{"formula": "CH3CNHCH adsorbed on Ru(0001)", "xc": "rev-vdW-DF2", "shortest bond from adsorbate C to surface Ru [Å]": 2.01, "C-H bond length within the adsorbate [Å]": 1.10, "longest C-N bond length within the adsorbate [Å]": 1.42, "N-H bond length within the adsorbate [Å]": 1.03, "C-C bond length within the adsorbate [Å]": 1.50}